Au(AsF6)F in Imma by r2SCAN => mean electron mass 3.90 m_e
Sr2BiScO6 in R-3 by r2SCAN => mean electron mass 0.66 m_e
Ba6Te5Se in C2/m by r2SCAN+rVV10 => mean electron mass 0.39 m_e
Na3Y2ScTe6 in C2/m by r2SCAN+rVV10 => mean electron mass 0.57 m_e
Sr2BiRuO6 in P21/c by r2SCAN => mean electron mass 0.67 m_e
C2H5N4Cl in P21 by r2SCAN+rVV10 => mean electron mass 4.30 m_e
C18H18Eu2N2O22 in P-1 by r2SCAN+rVV10 => mean electron mass 27.00 m_e
SrPtGeO6 in P-31c by r2SCAN => mean electron mass 13.00 m_e
CsTcHCl6 in Cm by r2SCAN+rVV10 => mean electron mass 25.00 m_e
Tm2(CO3)3 in I213 by r2SCAN => mean electron mass 4.30 m_e
aluminum monoxycarbide in P-4m2 by r2SCAN => mean electron mass 0.29 m_e
cupric nitrate in P-1 by r2SCAN+rVV10 => mean electron mass 9.00 m_e